Computed values

[HSE06 ΔSCF on r2SCAN+rVV10 geometries] hydroxylated m-HfO₂(1̄11) with terminal and bridging OH coverages of 2.3 and 2.3 nm⁻², O atom (in C12H27HfO3; bonded to C and Hf, and to Hf of the surface; one of 2 alike) of the adsorbed product of the step O-H* + Hf(OtBu)4 → O-Hf(OtBu)3* + tBuOH, θ = 0.76 nm⁻² (remark: its lab check passed, but had no case like this; the product may have lower forms): binding energy E_b of the oxygen 1s level with respect to the vacuum level of the surface without adsorbates (calibrated to one measured line) = 536.54 eV, O 1s BE shift from the substrate signal = 1.34 eV
[PBE0-D3(BJ)/SMD//B3LYP-D4] aqueous cleavage of the Si-O bond of Si(OH)2-O in the ring Si(OH)2O(SiH2O)3 (a cluster model of SiO2) by H3PO4, 3 extra explicit H2O, [etchant] = 1 M, associative pathway (remark: this method missed its lab check): ΔG of the reactant complex vs. separated reactants (25 °C) = 18.1 kJ mol⁻¹, ΔG_TS1 relative to the sum of the isolated reactants (Si–O bond making, T = 25 °C) = 57.9 kJ mol⁻¹, Gibbs free energy of the first intermediate (adduct) relative to the separated reactants at 25 °C = 48.4 kJ mol⁻¹, ΔG of TS2 vs. separated reactants (H transfer, 25 °C) = 72.0 kJ mol⁻¹, relative Gibbs energy of the adduct INT2 (25 °C, separated reactants as zero) = 65.0 kJ mol⁻¹, Gibbs free energy change from the separated reactants to the product complex at 25 °C = 21.3 kJ mol⁻¹
[optB88-vdW//rev-vdW-DF2] AlHCl* → AlCl* + H* on Ir(111) (remark: the same calculation in rev-vdW-DF2 missed its lab check; a bond is so stretched that an adsorbate may be little more than its pieces): activation energy from the adsorbed reactant = 0.19 eV
[HSE06 on r2SCAN geometries] a-GaZnO (Ga:Zn = 1:1), Zn atom (bonded to 5 O; to 4 O without the defect; 2.62 Å from the defect) at an O vacancy holding two H (charge +2; as one H on metal and a hydroxyl; the missing O was bonded to 2 Ga and 1 Zn; nearest metals Ga at 1.7 Å, Ga at 2.1 Å, Zn at 2.2 Å, Zn at 3.3 Å and Zn at 3.5 Å) (remark: such values missed their lab check; a learned potential made the glass): ⁶⁷Zn quadrupolar coupling constant C_Q = -40.4 MHz
[r2SCAN+rVV10] polar o-HfO₂ with 3.12% of the cations replaced by Ba and 1.56% of the O sites left vacant as compensation, (001) film, +2% biaxial strain, Hf₃₁BaO₆₃ SQS cell, homogeneous polarization switching via Pbcm with O crossing the cation planes (remark: this method missed its lab check; real films switch at far lower fields): E_c,int from the path's maximum slope, forward direction = 17.6 MV/cm, intrinsic coercive field from the maximum slope of the switching path, backward = 17.1 MV/cm
[HSE06 on r2SCAN geometries] amorphous In-Ga-Zn oxide (In:Ga:Zn = 1:4:1), O atom (bonded to 2 Ga and 1 Zn; 3.26 Å from the defect) at interstitial H (charge +1; as a hydroxyl; nearest metals In at 2.4 Å, Ga at 2.5 Å, Ga at 2.6 Å, Ga at 2.8 Å and Ga at 3.0 Å) (remark: such values missed their lab check; a learned potential made the glass): NQCC C_Q for ¹⁷O = 5.67 MHz
[r2SCAN+rVV10] rutile modification of TiO₂, (111) film clamped to the lattice of SnO2, space group Cc, the ideal rutile cell's axes a ≤ b (remark: this method missed its lab check; the cell is polar, so this may be a frozen ferroelectric's response; r2SCAN+rVV10 missed a lab check of how strain shifts anatase's soft mode; undoped rutile TiO2 comes out much too soft): ω_soft (E ∥ a) = 87 cm^-1, soft-mode frequency (E ∥ b) = 87 cm^-1, polar soft-mode frequency ω_SM along c = 91 cm^-1, relative contribution of the soft mode to the lattice dielectric constant along a = 0.37, fraction of the b-axis ionic permittivity due to the soft mode = 0.37, soft-mode share of the c-axis lattice permittivity = 0.54
[LAK on r2SCAN geometries] InGaZnO₄ in a low-density amorphous state at 5.24 g/cm³, O atom (neighbours Ga at 1.84 Å (which has 4 O), Zn at 1.91 Å (4 O), Zn at 2.01 Å (3 O); 3.02 Å from the defect) at interstitial H (charge -1; as H on metal; nearest metals Zn at 1.7 Å, Zn at 1.8 Å, Ga at 3.3 Å, In at 3.5 Å and In at 3.6 Å) (remark: such values missed their lab check; a learned potential made the glass; usually not the lowest form at this charge; includes a lasting rearrangement of the glass): NQCC C_Q for ¹⁷O = 3.75 MHz, electric field gradient asymmetry parameter = 0.43
[LAK on r2SCAN geometries] amorphous In-Ga-Zn-O (In:Ga:Zn = 2:1:3), O atom (bonded to 1 In and 3 Zn; 3.98 Å from the defect) at an O vacancy holding two H (charge 0; as two H on metals; the missing O was bonded to 1 In and 2 Zn; nearest metals Zn at 2.2 Å, In at 2.2 Å, Zn at 2.4 Å, In at 2.9 Å and Zn at 3.2 Å) (remark: such values missed their lab check; a learned potential made the glass): NQCC C_Q for ¹⁷O = 4.16 MHz
[LC-ωPBE-D3(BJ)/SMD//B3LYP-D4] aqueous cleavage of the Sn-O bond of Sn(OH)3-OZn(OH)(H2O)2 (a cluster model of an oxide of In, Ga, Zn or Sn, such as IGZO or ITO) by HF with H3O⁺, route starting with metal binding of the new group, in 1 M pre-associated etchant with 3 extra explicit solvent waters (remark: this method missed its lab check; includes the metal's uptake of water; the metal may hold too few waters; forms with a further bridge, which can be much lower, were left out): ΔG of the reactant complex vs. separated reactants (25 °C) = -129.5 kJ mol⁻¹, ΔG_TS1 relative to the sum of the isolated reactants (Sn–F bond making, T = 25 °C) = -112.6 kJ mol⁻¹, Gibbs free energy at 25 °C of intermediate Int1 (after the metal binds a new ligand other than water, before bond cleavage) referenced to the infinitely separated reactants = -174.2 kJ mol⁻¹, Gibbs energy ΔG at 25 °C of transition state 2 (2 hydrogen transfers) referenced to infinitely separated reactants = -138.5 kJ mol⁻¹, G(INT2) − G(separated reactants) at 25 °C (bond intact, new non-aqua ligand on the metal) = -137.4 kJ mol⁻¹, Gibbs free energy change from the separated reactants to the product complex at 25 °C = -150.9 kJ mol⁻¹
[optB88-vdW//rev-vdW-DF2] the reaction Al(Me-amd)* → Al* + Me-amd* on Ru(0001), Me-amd: N,N'-dimethylacetamidinate (remark: this method puts whole depositions too far uphill): ΔE_r (each adsorbed species calculated separately) = 0.23 eV
[optB88-vdW on rev-vdW-DF2 geometries] α-Al₂O₃(0001) hydroxylated to 15.3 bridge-bonded OH per nm², ordered monolayer of the silanetriol C12H28O3Si (O-H* + R-Si(OH)3 → O-Si(OH)2R* + H2O, R = dodecyl) (remark: this kind of calculation missed its lab check; the silanes aren't cross-linked): packing density with the lower energy per molecule (3.41 vs. 5.11) = 3.41 molecules/nm²
[PBEsol] C at the coincidence boundary between Mo (110) and hexagonal wurtzite AlN (0001̄) terminated by N, one impurity atom per 0.84 nm², near-coincidence match of 6:5 surface cells, in-plane rotation 19.5°, misfit accommodated by straining AlN 1.4% and -0.6% (remark: not checked against measurements; an idealized interface, with no sites tried inside the AlN): E_seg at the most stable segregation site, relative to an interstitial site in bulk Mo (negative if bound) = -1.15 eV
[PBEsol on r2SCAN+rVV10 geometries] (Sc, H) co-doped anatase TiO₂ (1 Sc_Ti + 1 H_i in 8 f.u.), lowest in energy of the configurations sampled, Cm structure relaxed to zero stress, undistorted anatase axes a ≤ b (remark: not checked against measurements): a-axis Born effective charge averaged over the O atoms = -3.15 e, ⟨Z*_bb⟩ of O = -2.92 e, Born effective charge along c averaged over all O ions = -2.70 e, a-axis Born effective charge averaged over the H atoms = 0.74 e, ⟨Z*_bb⟩ of H = 0.39 e, Born effective charge along c averaged over all H ions = 0.40 e
[B3LYP-D4/C-PCM] aqueous GeF₃-OGe(OH)₃ + HF₂⁻ reaction (Ge–O cleavage, GeO₂ cluster model), 3 extra explicit H2O, [etchant] = 1 M, associative pathway (remark: this method missed its lab check): Gibbs free energy rise ΔG (25 °C, between the two barrier-defining points of ωB97M-V) = 50.0 kJ mol⁻¹
[r2SCAN+rVV10] isolated Rh adatom on Mo(110) with a 0.5 ML (2×1) overlayer of O occupying threefold hollow sites: nearest Mo neighbor distance in the transition-state geometry of the most favorable hop = 2.28 Å, height h at the TS of the most favorable hop, above the top atom of the clean surface = 0.80 Å, q_Bader at the saddle point of the easiest hop = -0.25 e, Hirshfeld spin moment (absolute value) of the diffusing adatom at the top of the lowest hopping barrier = 0.00 Bohr magnetons